Simulation summary

| Formula | Symmetry | Case | Method | Remark | Density of states within about 0.2 eV of the Fermi level [states/eV per atom] |
|---|---|---|---|---|---|
| PdCd$_{3}$(111) slab | Pm$\bar{3}$m, cubic | 9.6 Å film | LDA | doubtful | 0.522 |